At the ωB97M-V//ωB97X-D3(BJ) level, gaseous Si(nBu)F (name: butylfluorosilicon) (remark: not checked against measurements) shows an adiabatic ionization potential of 8.05 eV.
At the B2GP-PLYP-D3(BJ)//ωB97X-D3(BJ) level, gaseous GaMe2(CH2Ph) (name: (benzyl)dimethylgallium) (remark: not checked against measurements) shows an adiabatic ionization potential of 7.48 eV, an adiabatic electron affinity (EA_a) of 0.17 eV and an E(neutral) − E(anion) at the anion's equilibrium geometry of 0.89 eV.
At the B2GP-PLYP-D3(BJ)//ωB97X-D3(BJ) level, gaseous Zn(iPr)2 (name: diisopropylzinc) (remark: not checked against measurements) shows an adiabatic ionization potential of 7.57 eV.
At the CCSD(T)//ωB97X-D3(BJ) level, gaseous AlCl2(NC4H8) (name: dichloro(pyrrolidino)aluminium) (remark: not checked against measurements) shows an adiabatic ionization potential of 8.20 eV, an adiabatic electron affinity (EA_a) of 0.70 eV and an E(neutral) − E(anion) at the anion's equilibrium geometry of 1.81 eV.
At the r2SCAN-D4//ωB97X-D3(BJ) level, gaseous Et2S (name: diethyl sulfide) shows an adiabatic ionization potential of 8.10 eV.
At the CCSD(T)//ωB97X-D3(BJ) level, gaseous Al(NEt2) (name: (diethylamido)aluminium) (remark: not checked against measurements) shows an adiabatic ionization potential of 7.69 eV.
According to B2GP-PLYP-D3(BJ)//ωB97X-D3(BJ), gaseous Ir(OMe) (name: methoxoiridium) (remark: not checked against measurements) has an adiabatic ionization potential of 8.25 eV.
According to r2SCAN-D4//ωB97X-D3(BJ), gaseous SeH(OEt) (name: ethoxohydridoselenium) (remark: not checked against measurements; the ion is at best metastable) has an adiabatic ionization potential of 8.34 eV.
At the r2SCAN-D4//ωB97X-D3(BJ) level, gaseous PtI4 (name: platinum tetraiodide) (remark: not checked against measurements) shows an AIE (cation rearranges) of 8.73 eV and an adiabatic electron affinity (EA_a) of 3.99 eV.
According to PBE0-D3(BJ)//ωB97X-D3(BJ), gaseous CClI2 (name: chlorodiiodomethyl radical) has an adiabatic ionization potential of 7.64 eV.
According to ωB97M-V//ωB97X-D3(BJ), gaseous ICl2 (name: iodine dichloride) (remark: not checked against measurements) has an adiabatic ionization potential of 8.90 eV, an E(neutral) − E(anion) with both at the neutral equilibrium geometry of 3.61 eV, an adiabatic electron affinity (EA_a) of 4.48 eV and an E(neutral) − E(anion) at the anion's equilibrium geometry of 4.68 eV.
According to CCSD(T)//ωB97X-D3(BJ), gaseous TiCl2Br2 (name: dibromodichlorotitanium) (remark: not checked against measurements) has an adiabatic ionization potential of 10.53 eV.
At the B2GP-PLYP-D3(BJ)//ωB97X-D3(BJ) level, gaseous ZrCl2Br (name: bromodichlorozirconium) (remark: not checked against measurements) shows an adiabatic ionization potential of 7.75 eV and an E(neutral) − E(anion) with both at the neutral equilibrium geometry of 1.29 eV.
According to ωB97M-V//ωB97X-D3(BJ), gaseous TiCl2(OSiH3) (name: dichloro(siloxo)titanium) (remark: not checked against measurements) has an adiabatic ionization potential of 8.48 eV.
At the ωB97M-V//ωB97X-D3(BJ) level, gaseous GeHI3 (name: triiodogermane) (remark: not checked against measurements) shows an AIE (cation rearranges) of 9.18 eV and an adiabatic electron affinity (EA_a) of 2.13 eV.
At the B2GP-PLYP-D3(BJ)//ωB97X-D3(BJ) level, gaseous CF2Cl (name: chlorodifluoromethyl radical) shows an adiabatic ionization potential of 8.50 eV and an adiabatic electron affinity (EA_a) of 1.94 eV.
At the B2GP-PLYP-D3(BJ)//ωB97X-D3(BJ) level, gaseous SnCl3(NSi2H6) (name: trichloro(disilylamido)tin) (remark: not checked against measurements; the ion is at best metastable) shows an adiabatic ionization potential of 9.39 eV.
At the PBE0-D3(BJ)//ωB97X-D3(BJ) level, gaseous Zn(NEtMe) (name: (ethylmethylamido)zinc) (remark: not checked against measurements; the ion is at best metastable) shows an adiabatic ionization potential of 7.04 eV.
According to ωB97M-V//ωB97X-D3(BJ), gaseous C2F5CN (name: pentafluoropropionitrile) (remark: not checked against measurements; DFT may falsely share the charge between the ion's pieces) has an adiabatic ionization energy (the cation is much stretched) of 12.26 eV.
According to CCSD(T)//ωB97X-D3(BJ), gaseous WO(NH2) (name: amidooxotungsten) (remark: not checked against measurements; a ground state's spin is unsure) has an adiabatic ionization potential of 7.68 eV, an adiabatic electron affinity (EA_a) of 1.31 eV and an E(neutral) − E(anion) at the anion's equilibrium geometry of 1.33 eV.
According to ωB97M-V//ωB97X-D3(BJ), gaseous Mg(NEt2) (name: (diethylamido)magnesium) (remark: not checked against measurements) has an AIE (cation rearranges) of 6.45 eV.
According to B2GP-PLYP-D3(BJ)//ωB97X-D3(BJ), gaseous Ga(CF3)3 (name: tris(trifluoromethyl)gallium) (remark: not checked against measurements) has an adiabatic ionization potential of 10.42 eV, an E(neutral) − E(anion) with both at the neutral equilibrium geometry of 1.41 eV, an adiabatic electron affinity (EA_a) of 2.28 eV and an E(neutral) − E(anion) at the anion's equilibrium geometry of 3.44 eV.
At the ωB97M-V//ωB97X-D3(BJ) level, gaseous [Al(NMe2)3]2 (name: tris(dimethylamido)aluminium dimer) (remark: not checked against measurements) shows an AIE (cation rearranges) of 6.70 eV.
At the r2SCAN-D4//ωB97X-D3(BJ) level, gaseous CoF2(NH2) (name: amidodifluorocobalt) (remark: not checked against measurements; a ground state's spin is unsure) shows an adiabatic ionization potential of 9.93 eV.